Calculated properties

scission of surface-bound CH3C(C)NH into surface-bound CH3CNH and a carbon adatom on Pt(111); optB88-vdW//rev-vdW-DF2 (remark: not checked against measurements); ΔE of reaction with adsorbates at infinite separation -0.10 eV
SiH3Cl adsorbed on Si-terminated NiSi2(111) precovered with 5.2 CH2CHCH2 per nm², 1.15 nm² cell; RPBE//rev-vdW-DF2 (remark: the same calculation in rev-vdW-DF2 missed its lab check on clean surfaces; the surface itself rearranges; the layer has a lower arrangement that the search missed; the search may have missed a lower arrangement of the layer); surface binding energy of the adsorbate, Eb (negative if bound) 0.15 eV; change in adsorption energy relative to the clean surface (positive = weaker binding) 0.00 eV
Ge vacancy with added 2 H near the interface of pseudomorphic Si0.5Ge0.5 on Si(001), 3.5 Å from interface 1 on the Si0.5Ge0.5 side; HSE06 (remark: one site in one model); net spin magnetic moment in charge state -1 1 μB; max. Hirshfeld spin per atom (Ge, q = -1) 0.19 μB
clean GaAs(110), O atom (bonded to C, and to Ga of the surface) of intact adsorbed hexafluoroacetylacetone (enol), adsorption density 0.74 nm⁻²; HSE06 ΔSCF on r2SCAN+rVV10 geometries (remark: not checked against measurements); O 1s XPS binding-energy shift relative to O bonded to C in gaseous 1,1,1,5,5,5-hexafluoro-2,4-pentanedione -2.84 eV